{"formula": "Sr4TiRuO8", "sg": "Cmmm, no. 65", "xc": "r²SCAN", "one-dimensional r.m.s. amplitude of vibration of strontium atoms at 298 K [Å]": 0.081, "one-dimensional r.m.s. amplitude of vibration of titanium atoms at 298 K [Å]": 0.064, "one-dimensional r.m.s. amplitude of vibration of ruthenium atoms at 298 K [Å]": 0.053, "one-dimensional r.m.s. amplitude of vibration of oxygen atoms at 298 K [Å]": 0.092}
{"formula": "AgGaSiSe4", "sg": "I-4, no. 82", "xc": "r²SCAN+rVV10", "one-dimensional r.m.s. amplitude of vibration of silver atoms at 298 K [Å]": 0.149, "one-dimensional r.m.s. amplitude of vibration of gallium atoms at 298 K [Å]": 0.111, "one-dimensional r.m.s. amplitude of vibration of silicon atoms at 298 K [Å]": 0.096, "one-dimensional r.m.s. amplitude of vibration of selenium atoms at 298 K [Å]": 0.109}